At the r2SCAN level, monoclinic ordered W0.2Mo0.8 (C2/m) shows a per-atom electron population of the occupied W(5d) states of 4.8, an occupied W 5d band center relative to the Fermi level of -3.10 eV, a per-atom electron population of the occupied Mo(4d) states of 5.2 and an occupied Mo 4d band center relative to the Fermi level of -3.02 eV.

According to r2SCAN, tetragonal Sn3AgPd4Ba2 (P-4m2) has a per-atom electron population of the occupied Ba(5p) states of 6.0, an occupied Ba 5p band center relative to the Fermi level of -13.50 eV, a per-atom electron population of the occupied Pd(4d) states of 9.4, an occupied Pd 4d band center relative to the Fermi level of -2.94 eV, a per-atom electron population of the occupied Ag(4d) states of 9.9 and an occupied Ag 4d band center relative to the Fermi level of -4.58 eV.